{"compound": "Ba4HgIn", "space_group": "P4/mmm", "method": "r²SCAN", "electric field gradient Vzz at Hg [×10²¹ V/m²]": 1.50, "Hg quadrupolar asymmetry parameter ηQ": 0.00, "absolute value of the nuclear quadrupole coupling constant of mercury [MHz]": 14.0, "highest Hg NQR frequency [MHz]": 7.02}
{"compound": "amorphous Ta67Bi21Al6W6 oxide", "method": "r²SCAN", "remark": "a learned potential made the glass", "εs": 20.383}
{"compound": "Zn8Pt2Co", "space_group": "Immm, No. 71", "method": "r²SCAN", "electric field gradient Vzz at Co [×10²¹ V/m²]": -1.68, "Co quadrupolar asymmetry parameter ηQ": 0.23, "absolute value of the nuclear quadrupole coupling constant of cobalt [MHz]": 17.1, "highest Co NQR frequency [MHz]": 3.65, "electric field gradient Vzz at Pt [×10²¹ V/m²]": 16.4, "Pt quadrupolar asymmetry parameter ηQ": 0.70}
{"compound": "Fe2Pt", "space_group": "Immm", "method": "r2SCAN with spin–orbit coupling", "magnetic anisotropy constant K [MJ/m³]": 1.80, "magnetocrystalline energy [meV per magnetic atom]": 0.22, "μ₀H_a [T]": 2.4, "κ (magnetic hardness)": 0.80, "BH_max limit [kJ/m³]": 700}
{"compound": "TbBi2O4Br", "space_group": "P4/mmm", "system": "Pb on Bi's site, in the growth that favours it most", "method": "r2SCAN with HSE06 band edges", "formation energy at the VBM for charge state +1 [eV]": 0.40}
{"compound": "InGa3O6", "space_group": "P-1", "system": "Fe on Ga's site, site 2i at 0.42 0.69 0.82", "method": "r2SCAN with HSE06 band edges", "classical barrier for nonradiative electron capture in the +1 charge state [eV]": 0.56}
{"compound": "AuCoCaP", "space_group": "P4/nmm, No. 129", "system": "gold-197 Mössbauer spectra", "method": "r²SCAN", "nuclear quadrupole splitting of Au [mm/s]": 4.49, "electric field gradient Vzz at Au [×10²¹ V/m²]": 42.3, "Au quadrupolar asymmetry parameter ηQ": 0.00}
{"compound": "Cu4KAsS4", "space_group": "P21, No. 4", "system": "geometry: r2SCAN", "method": "G0W0@r2SCAN", "calculated bandgap [eV]": 2.25}
{"compound": "GaIn3Pt", "space_group": "C2/m, No. 12", "method": "r²SCAN", "electric field gradient Vzz at Pt [×10²¹ V/m²]": 6.30, "Pt quadrupolar asymmetry parameter ηQ": 0.20}
{"compound": "CuHPO4", "space_group": "R-3", "system": "at 300 K", "method": "r²SCAN", "κL ∥ c (within one 100 nm grain) [W/mK]": 2.5}
{"compound": "melt-quenched amorphous O-Ti (33.3 at.% Ti, balance O)", "system": "nickel on the titanium site (NiTi)", "method": "HSE06", "remark": "this method failed its lab check; a learned potential made the glass; the carrier often lies away from the defect", "standard deviation of the (-2/-3) charge transition level above the VBM across sites [eV]": 0.08}
{"compound": "manganese(IV) sulfate", "space_group": "P-1, No. 2", "method": "r2SCAN+U+rVV10", "energy above the convex hull [meV/atom]": 24, "theoretical density [g/cm³]": 3.19}
{"compound": "Ga2MgSiN4", "space_group": "I-42m, No. 121", "system": "thulium on the magnesium site (TmMg), at the chemical potential limit most favorable to the defect", "method": "r2SCAN with HSE06 band edges", "defect formation enthalpy with the Fermi energy at midgap [eV]": 0.53}
{"compound": "GaNi2FeN", "space_group": "P4/mmm, No. 123", "method": "r2SCAN with spin–orbit coupling", "magnetic anisotropy constant K [MJ/m³]": -0.84, "magnetocrystalline energy [meV per magnetic atom]": -0.28}
{"compound": "IrRhCoNb", "space_group": "Pmmm, No. 47", "method": "r²SCAN", "remark": "With all its spins parallel, the crystal lies 35 meV per spin above this order in r2SCAN, which is far more than in the model. So its spins don't follow the model, and none of these values can be relied on", "θCW [K]": 274}
{"compound": "TiSrSiO5", "space_group": "C2/c, No. 15", "system": "n-type carriers", "method": "HSE06 with spin–orbit coupling", "600 K Seebeck coefficient when doped to 1e+18 carriers per cubic centimeter [uV/K]": -779, "600 K Seebeck coefficient when doped to 1e+19 carriers per cubic centimeter [uV/K]": -580, "600 K Seebeck coefficient when doped to 1e+20 carriers per cubic centimeter [uV/K]": -382, "600 K Seebeck coefficient when doped to 1e+21 carriers per cubic centimeter [uV/K]": -186}
{"compound": "P63/mmc RhTe(10-11) on C2/c Bi2Se3O10(11-1)", "method": "r2SCAN+rVV10 with HSE06 band edges", "remark": "this method failed a lab check: a barrier's change between two metals on one substrate", "electron injection barrier [eV]": 1.50}
{"compound": "strontium orthogermanate", "space_group": "Pna21, No. 33", "system": "aluminum on the germanium site (AlGe), 4a site at x = 0.24, y = 0.72, z = 0.49, growth conditions giving the lowest defect formation energy", "method": "r2SCAN with HSE06 band edges", "formation energy at the VBM for charge state 0 [eV]": 1.22, "formation energy at the VBM for charge state -1 [eV]": 2.62}
{"compound": "Ti2Fe2RhPtGa2", "space_group": "P-4m2", "method": "r²SCAN", "electric field gradient Vzz at Pt [×10²¹ V/m²]": 3.49, "Pt quadrupolar asymmetry parameter ηQ": 0.57}
{"compound": "SrRb2P2O6", "space_group": "C2/m, No. 12", "system": "at a temperature of 300 K", "method": "r²SCAN", "κL ∥ a (within one 100 nm grain) [W/mK]": 1.7, "phonon thermal conductivity in the b direction inside one 100 nm grain [W/mK]": 1.4, "κL ∥ c (within one 100 nm grain) [W/mK]": 1.5}
{"compound": "Ca8Ir2Ga", "space_group": "C2/m", "system": "193Ir Mössbauer spectrum", "method": "r²SCAN", "nuclear quadrupole splitting of Ir [mm/s]": -0.54, "electric field gradient Vzz at Ir [×10²¹ V/m²]": -3.20, "Ir quadrupolar asymmetry parameter ηQ": 0.75}
{"compound": "SnAuLaTe3", "space_group": "Cmcm, No. 63", "method": "r2SCAN+rVV10", "electric field gradient Vzz at Au [×10²¹ V/m²]": 4.26, "Au quadrupolar asymmetry parameter ηQ": 0.66}
{"compound": "CrVTi", "space_group": "I4mm, No. 107", "method": "r2SCAN with spin–orbit coupling", "μ_orb of Cr (spins ∥ c) [Bohr magnetons]": -0.010, "local orbital moment on Cr for spin quantisation along the a axis [Bohr magnetons]": -0.010}
{"compound": "LaZnGe", "space_group": "I41md", "method": "r²SCAN", "highest Zn NQR frequency [MHz]": 2.57}